DFT results

HISS predicts that oxygen vacancy near the SiO₂/Ge(001) interface (0.5 Å into the amorphous SiO2 from interface 1, total charge 0, reaction: Si-Ge + H2O → Si-OH + H-Ge) (remark: one path at one site in one model; may include a change elsewhere in the stack; not checked against measurements) has an energy of the reaction-path starting point relative to the neutral site and H₂O at infinite separation of -0.23 eV and a formation energy of the final state from the neutral site and gas-phase H₂O of -0.79 eV.

r2SCAN+rVV10 gives an O-vacancy defect near the HfO₂(100) (orthorhombic)/SiO₂ (amorphous) interface (5.0 Å into the amorphous SiO2 from interface 1, total charge 0, reaction: Si-Si + H2O → Si-OH + H-Si) (remark: one path at one site in one model; may include a change elsewhere in the stack; the start differs between HSE06 and r2SCAN; not checked against measurements) an energy of the reaction-path starting point relative to the neutral site and H₂O at infinite separation of -0.55 eV.

HISS predicts that a regular Si-O bond near the interface of HfO2/nitrided SiO2 on Si(001) (1.4 Å into the amorphous SiO2 from interface 2, the first interface of SiO2 with HfO2, total charge 0, reaction: Si-O + H2O → Si-OH + H-O) (remark: one path at one site in one model; the reactants have a lower arrangement; not checked against measurements) has an energy of the reaction-path starting point relative to the neutral site and H₂O at infinite separation of -0.10 eV.

HSE predicts that an O vacancy near the interface of HfO2/SiO2 on Si0.5Ge0.5(001) strained to Si (1.1 Å into the amorphous SiO2 from interface 1, the upper (001) face of Si0.5Ge0.5 against SiO2, total charge 0, reaction: Si-Si + H2O → Si-OH + H-Si) (remark: one path at one site in one model; may include a change elsewhere in the stack; not checked against measurements) has an energy of the reaction-path starting point relative to the neutral site and H₂O at infinite separation of -0.09 eV, a transition-state energy relative to the isolated neutral site and gas-phase H₂O of 0.37 eV and a formation energy of the final state from the neutral site and gas-phase H₂O of -2.37 eV.

HSE06+D3(BJ) gives near-interface V_O, amorphous SiO₂ on 1L MoS₂ (3.2 Å into the amorphous SiO2 from interface 1, total charge 0, reaction: Si-Si + H2O → Si-OH + H-Si) (remark: one path at one site in one model; an end point may not be fully relaxed; may include a change elsewhere in the stack; the reactants have a lower arrangement; not checked against measurements) an energy of the reaction-path starting point relative to the neutral site and H₂O at infinite separation of -0.49 eV.